{"compound": "cubic SmRh3C", "space_group": "Pm-3m", "method": "DFT (r2SCAN)", "ε2^inter(3 eV)": 17, "ε2^inter(5 eV)": 12}
{"compound": "hexagonal Mg14ZnSi", "space_group": "P-6m2", "method": "DFT (r2SCAN)", "ε2^inter(0.5 eV)": 164, "ε2^inter(0.75 eV)": 112, "ε2^inter(1 eV)": 74, "ε2^inter(1.25 eV)": 58, "ε2^inter(1.5 eV)": 37, "ε2^inter(2 eV)": 16}
{"compound": "rhombohedral Ba3Cu2Al7", "space_group": "R-3m", "method": "DFT (r2SCAN)", "ε2^inter(3 eV)": 13, "ε2^inter(5 eV)": 4.9}
{"compound": "hexagonal Rh6In3Sn2B2", "space_group": "P-62m", "method": "DFT (r2SCAN)", "ε2^inter(3 eV)": 12, "ε2^inter(5 eV)": 9.8}
{"compound": "trigonal LiAgAl", "space_group": "P3m1", "method": "DFT (r2SCAN)", "ε2^inter(0.5 eV)": 11, "ε2^inter(0.75 eV)": 38, "ε2^inter(1 eV)": 27, "ε2^inter(1.25 eV)": 14, "ε2^inter(1.5 eV)": 10, "ε2^inter(2 eV)": 18}
{"compound": "tetragonal HfTi4Ru5", "space_group": "P4/mmm", "method": "DFT (r2SCAN)", "ε2^inter(3 eV)": 27, "ε2^inter(5 eV)": 15}
{"compound": "orthorhombic AuTeO4", "space_group": "Cmmm", "method": "r²SCAN+rVV10", "ε2^inter(0.5 eV)": 0.00, "ε2^inter(0.75 eV)": 0.00, "ε2^inter(1 eV)": 0.77, "ε2^inter(1.25 eV)": 3.3, "ε2^inter(1.5 eV)": 1.1, "ε2^inter(2 eV)": 5.1}
{"compound": "Fe4Al3", "space_group": "I4/mmm", "method": "DFT (r2SCAN)", "ε2^inter(3 eV)": 15, "ε2^inter(5 eV)": 8.4}
{"compound": "tetragonal TaNbMoRh", "space_group": "P4mm", "method": "DFT (r2SCAN)", "ε2^inter(3 eV)": 21, "ε2^inter(5 eV)": 15}
{"compound": "tetragonal Zr2GeSiTe2", "space_group": "P-4m2", "method": "r²SCAN+rVV10", "ε2^inter(3 eV)": 15, "ε2^inter(5 eV)": 13}
{"compound": "α-Ta5Si3", "space_group": "I4/mcm", "method": "DFT (r2SCAN)", "ε2^inter(0.5 eV)": 71, "ε2^inter(0.75 eV)": 49, "ε2^inter(1 eV)": 41, "ε2^inter(1.25 eV)": 30, "ε2^inter(1.5 eV)": 25, "ε2^inter(2 eV)": 24}
{"compound": "Ti2Co3Ge2", "space_group": "R3m", "method": "DFT (r2SCAN)", "ε2^inter(0.5 eV)": 7.3, "ε2^inter(0.75 eV)": 13, "ε2^inter(1 eV)": 17, "ε2^inter(1.25 eV)": 11, "ε2^inter(1.5 eV)": 13, "ε2^inter(2 eV)": 25}
{"compound": "tetragonal NdCo2P2", "space_group": "I4/mmm", "method": "DFT (r2SCAN)", "ε2^inter(3 eV)": 12, "ε2^inter(5 eV)": 9.9}
{"compound": "orthorhombic Sr2Ag4Zn5", "space_group": "Fmmm", "method": "DFT (r2SCAN)", "ε2^inter(3 eV)": 5.7, "ε2^inter(5 eV)": 4.0}
{"compound": "orthorhombic Sc4Bi3Se", "space_group": "Cmmm", "method": "r²SCAN+rVV10", "ε2^inter(3 eV)": 13, "ε2^inter(5 eV)": 8.0}
{"compound": "tetragonal ScZrFeNi", "space_group": "P4mm", "method": "DFT (r2SCAN)", "ε2^inter(3 eV)": 15, "ε2^inter(5 eV)": 11}